Experiment gives Si (Fd-3m) a smallest direct gap of 3.5 eV (single crystal, approximate). We ran HSE06 hybrid DFT on Si (P3̄1m, no. 162) and found that its theoretical direct gap E_g^dir is 1.65 eV.

We ran r2SCAN+rVV10 on Po4O4(SeO3)(TeO3)3 (P1) and found that its density is 7.21 g/cm3, its energy above the convex hull of competing phases is 30 meV per atom and its cohesive energy E_c is 3.81 eV atom⁻¹.

We ran r2SCAN meta-GGA on a (112̄3) slab of Co₂NbAl (P6₃/mmc, no. 194) and found that its workfunction is 4.10 eV.

We ran r2SCAN meta-GGA on Ni₄Cu₂Be₃Si₃ (P3̄m1, no. 164) and found that its average volume per atom is 10.1 Å^3/atom.

We ran r2SCAN meta-GGA on SrScGaGeO₆ (P2₁/c, no. 14) and found that its density is 4.73 g/cm3, its energy above the convex hull of competing phases is 1 meV per atom and its cohesive energy E_c is 5.73 eV atom⁻¹.

We ran r2SCAN meta-GGA on Zr₃AsN₃ (P6₃/mcm, no. 193) and found that its magnetic moment is 0.00 Bohr magnetons per atom.

We ran r2SCAN meta-GGA on MgGaAlO₄ (P4₁22, no. 91) and found that its average volume per atom is 9.6 Å^3/atom.

When Ba₂₂PbHgW₈O₄₈ (P1̄, no. 2) is calculated with r2SCANh, the E_form is -2.79 eV atom⁻¹.

When Cd31Be7Ga2S40 (P1) is calculated with r2SCANh, the magnetic moment is 0.00 Bohr magnetons per atom.

When Ba₂Ca₂MgSi₂N₆ (C2/c, no. 15) is calculated with an estimate of Ce³⁺'s light (r2SCAN+U ΔSCF and a learned potential's force constants), the estimated Stokes shift for trivalent cerium is 0.43 eV and the est. emission FWHM per band (Ce³⁺ doublet, 300 K) is 273 meV.

We ran HSE06 hybrid DFT on Na₁₅CuSi₁₆O₁₆N₁₆ (P1, no. 1) and found that its theoretical energy band gap is 4.39 eV.

When Sc₂WO₆ (P2/c, no. 13) is calculated with r2SCAN+U, the magnetic moment is 0.00 Bohr magnetons per atom.

When the H interstitial (Hᵢ) in Na₂CuSb (Cmcm, no. 63) is calculated with r2SCAN+rVV10, against HSE06's band edges, the E_C − E_D is 0.60 eV, the acceptor ionization energy is 0.74 eV, the depth of the deepest CTL from the closest band edge is 0.38 eV and the defect formation energy of interstitial hydrogen in the +1 charge state for E_F at the top of the valence band is 0.82 eV.

We ran r2SCAN+rVV10 on Pr5InAs4 (Cmcm) and found that its average volume per atom is 28.7 Å^3/atom.

When the (11-21) surface of Be8BCl3F16 (P6/m) is calculated with r2SCAN meta-GGA (remark: perhaps lowered by a distortion), the surface formation energy is 0.21 J/m².

When Tm2YSiO5N (Cmc21) is calculated with r2SCAN meta-GGA, the density is 7.24 g/cm3 and the energy above the convex hull of competing phases is 30 meV per atom.

When NaBiSe2 (R-3m) is calculated with HSE06 hybrid DFT, the theoretical energy band gap is 1.70 eV.

When HoZnPO (R-3m) is calculated with r2SCAN meta-GGA, the incompressibility is 112 GPa.

When HP-(VO)₂P₂O₇ is calculated with HSE06 hybrid DFT, the theoretical energy band gap is 3.63 eV.

We ran r2SCAN meta-GGA on a (001) slab of Ba₂PdPt (P2₁/m, no. 11) and found that its surface formation energy is 0.36 J/m².

When ordered Hf₀.₇₅Ti₀.₂₅O₂ (P1̄, no. 2) is calculated with r2SCAN meta-GGA, the E_form is -3.65 eV atom⁻¹.

When Ti₁₇Ta₃PtAu₁₁C₁₆ (Cm, no. 8) is calculated with r2SCAN meta-GGA, the density is 10.57 g/cm3, the energy above the convex hull of competing phases is 31 meV per atom, the cohesive energy E_c is 6.36 eV atom⁻¹ and the D(E_F) is 0.37 per eV per atom.

When BiCoTeO₆ (P3̄1c, no. 163) is calculated with HSE06 hybrid DFT, the theoretical energy band gap is 3.23 eV.

We ran r2SCAN meta-GGA on Cu₄TaW₃O₁₆ (P1, no. 1) (remark: the magnetic order is undecided) and found that its magnetic moment is 0.04 Bohr magnetons per atom.